First-principles data

Sc4Ag3Al [P4/mmm]
functional: r2SCAN
ρ: 5.56 g cm⁻³
ΔE vs. competing phases: 1 meV atom⁻¹
crystal binding energy relative to isolated atoms: 3.86 eV per atom
density of states at the Fermi level: 0.66 per eV per atom

CaIn2Se4 [R-3m]
functional: r2SCAN+rVV10
ρ: 4.77 g cm⁻³
ΔE vs. competing phases: 34 meV atom⁻¹
crystal binding energy relative to isolated atoms: 3.73 eV per atom

alpha-Dy2S3
functional: r2SCAN+rVV10
ρ: 6.58 g cm⁻³
ΔE vs. competing phases: -40 meV atom⁻¹
measured: density = 6.5 g/cm³ (type A)

FeNb3Se10 [Pm]
functional: r2SCAN+rVV10
ρ: 6.13 g cm⁻³
ΔE vs. competing phases: 33 meV atom⁻¹
crystal binding energy relative to isolated atoms: 4.43 eV per atom
density of states at the Fermi level: 0.15 per eV per atom
measured: FeNb3Se10 (P21/m): density = 6.15 g/cm³

delta-RbPbI3
functional: r2SCAN+rVV10
ρ: 5.25 g cm⁻³
ΔE vs. competing phases: -20 meV atom⁻¹
crystal binding energy relative to isolated atoms: 2.79 eV per atom

Hf3Sn [P42/n]
functional: r2SCAN+rVV10
ρ: 12.19 g cm⁻³
ΔE vs. competing phases: 59 meV atom⁻¹
crystal binding energy relative to isolated atoms: 6.14 eV per atom
density of states at the Fermi level: 0.83 per eV per atom

GaAsTe2 [R-3m]
functional: r2SCAN+rVV10
ρ: 6.49 g cm⁻³
ΔE vs. competing phases: 200 meV atom⁻¹
crystal binding energy relative to isolated atoms: 2.82 eV per atom
density of states at the Fermi level: 0.14 per eV per atom

Pd3Sn2P [Cmc21]
functional: r2SCAN
ρ: 8.93 g cm⁻³
ΔE vs. competing phases: 41 meV atom⁻¹
crystal binding energy relative to isolated atoms: 4.17 eV per atom
density of states at the Fermi level: 0.30 per eV per atom